First-principles data

Q: What does r²SCAN give for the Mg-Zn-Ga compound Mg₄Zn₃Ga₄ (space group P2/m, #10)?
A: The interband ε2 at 0.5 eV is 83, the interband ε2 at 0.75 eV is 50, the interband ε2 at 1 eV is 37, the interband ε2 at 1.25 eV is 31, the interband ε2 at 1.5 eV is 35 and the interband ε2 at 2 eV is 30.

Q: What does r²SCAN give for the Mg-Rh-Pt compound Mg₂RhPt (space group P4/mmm, #123)?
A: The shear modulus μ is 59.9 GPa, the E is 156 GPa, the ν is 0.30, the mass density is 9.58 g/cc, the bulk modulus (K) is 132 GPa and the universal anisotropy index A^U is 1.3.

Q: What does r²SCAN give for the Y-Rh-Bi compound Y₄RhBi (space group P2₁/m, #11)?
A: The Y 4d electron count per atom (filled states) is 2.0, the normalized first moment of the occupied Y 4d projected density of states about EF is -1.70 eV, the Rh 4d electron count per atom (filled states) is 8.4, the normalized first moment of the occupied Rh 4d projected density of states about EF is -2.69 eV, the Bi 6s electron count per atom (filled states) is 1.6 and the normalized first moment of the occupied Bi 6s projected density of states about EF is -11.29 eV.

Q: What does r²SCAN give for the Ca-Mg-In compound Ca₅Mg₂In (space group Pbam, #55)?
A: The CIELAB lightness L* is 85, the redness (a*) is -2, the CIELAB b* (+ yellow, − blue) is 7 and the C* value in CIELAB color space is 7.

Q: What does r²SCAN+rVV10 give for LaNCl3 (space group P-1)?
A: The principal component of the electric field gradient at the lanthanum site is -1.52 ×10²¹ V/m², the electric field gradient asymmetry η at the lanthanum nucleus is 0.49, the magnitude of CQ(La) is 7.55 MHz, the highest La NQR frequency is 1.58 MHz, the principal component of the electric field gradient at the nitrogen site is -11.5 ×10²¹ V/m² and the electric field gradient asymmetry η at the nitrogen nucleus is 0.01.

Q: What does r²SCAN give for the Zr-Ni-Al compound Zr₂Ni₃Al (space group P6₃/mmc, #194)?
A: The mean atomic volume is 14.5 Å³/atom.

Q: What does r²SCAN give for SrRh₂P₂ (strontium rhodium phosphide) (space group P3₂21, #154)?
A: The hull distance is 0.0 meV/atom, the cohesive energy per atom is 4.99 eV/atom and the mass density is 6.39 g/cc.

Q: What does r²SCAN give for Ba₂IrN₂ (barium iridium nitride) (space group I4/mmm, #139)?
A: The real part of the dielectric constant at a wavelength of 633 nm is 6.2 and the imaginary relative permittivity (2nk) at 633 nm is 2.1.

Task: estimate the r²SCAN result for PtGaAl4 (space group I41/amd).
Answer: Pt 5d electron count per atom (filled states) 9.0, normalized first moment of the occupied Pt 5d projected density of states about EF -4.81 eV, Ga 4s electron count per atom (filled states) 1.0, normalized first moment of the occupied Ga 4s projected density of states about EF -7.35 eV, Ga 4p electron count per atom (filled states) 2.7 and normalized first moment of the occupied Ga 4p projected density of states about EF -3.65 eV

Q: What does r²SCAN+rVV10 give for CaY₂Te₃ (calcium yttrium telluride) (space group Immm, #71)?
A: The interband ε2 at 0.5 eV is 11, the interband ε2 at 0.75 eV is 18, the interband ε2 at 1 eV is 4.4, the interband ε2 at 1.25 eV is 2.2, the interband ε2 at 1.5 eV is 1.6 and the interband ε2 at 2 eV is 1.8.

Q: What does r²SCAN give for the Zr-Mn-Fe compound Zr₄MnFe₃ (space group P4/mmm, #123)?
A: The C_abs/V of a small sphere in water (400–700 nm) is 14 μm²/μm³ and the C_abs/V of a small sphere in water (700–1350 nm) is 6.6 μm²/μm³.

Q: What does r²SCAN+rVV10 give for Sn₆As₂Te₃Se (space group C2/m, #12)?
A: The unscreened free-carrier plasma energy ħω_p is 4.19 eV, the minimum principal-axis bare plasma energy ħω_p,min is 3.92 eV, the position of the lowest plasmon resonance is 15.37 eV, the plasmonic quality factor −ε1/ε2 at 633 nm is 0.44, the solar absorptivity of the opaque material is 32 % and the luminous transmittance of a 10 nm thick film is 11 %.